Simulation summary

According to r2SCAN, MgIn5Sn in P4/mmm has a shortest In–Sn distance of 3.14 Å and a shortest Mg–In distance of 3.18 Å.

According to r2SCAN+rVV10, Hg₂K₂SbAs in P3m1, No. 156 has a shortest Hg–As distance of 2.71 Å, a shortest Hg–Sb distance of 2.72 Å, a shortest K–As distance of 3.56 Å and a shortest K–Hg distance of 3.57 Å.

According to r2SCAN, Rh₂Y₃B₂N₃ in I4/mmm, No. 139 has a main component Vzz of the EFG tensor at Rh of 14.8 ×10²¹ V/m², a Rh quadrupolar asymmetry parameter ηQ of 0.00, a main component Vzz of the EFG tensor at B of -1.08 ×10²¹ V/m², a B quadrupolar asymmetry parameter ηQ of 0.00, a magnitude of e²qQ/h at the B site of 1.06 MHz and a highest ν_NQR(B) of 0.530 MHz.

At the r2SCAN level, Mo₂Ta₅ in C2/m, No. 12 shows a DOS at the Fermi level (SOC included) of 0.82 per eV per atom.

At the r2SCAN level, Zn₁₅Ti in P-6m2, No. 187 shows a density of states at the Fermi level of 0.31 per eV per atom.

According to r2SCAN+U, FeYTeO₆ in P-31c, No. 163 has a stiffness coefficient c11 of 288 GPa, a stiffness coefficient c12 of 132 GPa, a stiffness coefficient c13 of 103 GPa, a stiffness coefficient c33 of 191 GPa, a stiffness coefficient c44 of 84.0 GPa and a stiffness coefficient c15 of 23.4 GPa.

At the r2SCAN level, Ca2Zn17 in R-3m shows a real part ε1 of the complex permittivity for 633 nm light of -8.2 and an Im(ε) at 633 nm of 30.

According to r2SCAN, Zn₄Au₅ in P6₃/mcm, No. 193 has a CIELAB lightness L* of 88, a colour parameter a* of 2, a b* coordinate in CIELAB colour space of 4 and a CIELAB chroma C* of 4.

According to r2SCAN, CuIrCoGe in F-43m, No. 216 has a real part ε1 of the complex permittivity for 633 nm light of -3.1 and an Im(ε) at 633 nm of 15.

According to r2SCAN, Zn₄ZrMg in P6/mmm, No. 191 has a G-modulus of 52.0 GPa, a Young modulus of 128 GPa, a Poisson's ratio (μ) of 0.23, a ρ of 6.22 g/cm³, a bulk modulus B of 78.1 GPa and a universal elastic anisotropy index of 0.87.

Measurements on Fe (P63/mmc) find a bulk modulus of 163 GPa (hcp, 298 K, Vinet EoS fit, extrapolated to zero pressure, high-pressure X-ray diffraction). At the r2SCAN level, hcp Fe in P63/mmc shows a relative change in magnetic moment per unit volumetric strain, (dM/M)/(dV/V) of 0.59 and a bulk modulus B of 147 GPa.

At the r2SCAN level, Ni₉CaSi₂ in I4₁/amd, No. 141 shows an absorption cross section per unit volume of a small sphere in water from 400 to 700 nm of 16 μm²/μm³ and an absorption cross section per unit volume of a small sphere in water from 700 to 1350 nm of 4.1 μm²/μm³.

At the r2SCAN level, Ga₉Pd₃Yb₂ in C2/c, No. 15 shows an occupation n_5d per Yb atom of 2.2, an Yb 5d-band center vs. EF (occupied states) of -3.70 eV, an occupation n_4f per Yb atom of 13.7, an Yb 4f-band center vs. EF (occupied states) of -0.36 eV, an occupation n_4d per Pd atom of 9.2 and a Pd 4d-band center vs. EF (occupied states) of -4.11 eV.

At the r2SCAN level, RuNiCr₂ in I4/mmm, No. 139 shows a Fermi-level DOS projected onto Cr 3d orbitals (per eV per Cr atom) of 1.05, a Fermi-level DOS projected onto Ni 3d orbitals (per eV per Ni atom) of 0.53 and a Fermi-level DOS projected onto Ru 4d orbitals (per eV per Ru atom) of 0.83.

According to r2SCAN+U+rVV10, Co4(C2O4)(PO4)2·2H2O in P21/c has an occupation n_3p per P atom of 1.0, a phosphorus 3p band centre (filled states only, valence band top at zero) of -5.92 eV, an occupation n_2p per O atom of 5.0 and an oxygen 2p band centre (filled states only, valence band top at zero) of -4.08 eV.

According to r2SCAN, MoSb2S in C2/m has an ωp of 2.27 eV, a root mean square (RMS) electron velocity on the Fermi surface of 5.78 ×10⁵ m/s, a product of electrical resistivity ρ and carrier mean free path λ of 68.6 ×10⁻¹⁶ Ω m², a lowest Drude plasma frequency of 0.37 eV, a ħω_p (max) of 3.71 eV and a resistivity scaling figure of merit ρλ for the best axis of 28.9 ×10⁻¹⁶ Ω m².